formula	case	theory	remark	result
Si(100)-(2×1), with one F on each dimer atom	etch step (*O)(*Si)(*SiF)SiF + HF(g) → (*O)(*SiF)SiF2 + *SiH (HF breaking the Si-Si back bond; O inserted in one of its back bonds), 1.18 nm² cell	r²SCAN+rVV10	its k-points omit Γ, so the gap may be too wide	calculated thin-slab energy gap before the reaction step, taking surface states into account 1.66 eV; calculated energy gap Eg of the thin slab with its surface states at the transition state 1.59 eV; calculated E_gap (thin slab, incl. surface states, products adsorbed) 1.68 eV
amorphous SiO2 with 4.1 Si-CH3 per nm²	etch step (*O)2Si(CH3)2 + HF(g) + H2O(g) → (*O)SiF(CH3)2 + *OH + H2O(g) (HF breaking the Si-O back bond, with H2O as the proton's relay), at the Si that starts bonded to O at 1.64, O at 1.65, C at 1.84 and C at 1.85 Å, whose 1.65 Å bond breaks, 1.45 nm² cell	r²SCAN+rVV10	may include the release of crowding strain; one patch of a glass that a learned potential made; one site of one small amorphous model	calculated Eg (thin slab with surface states, after the step, any gaseous product desorbed) 6.05 eV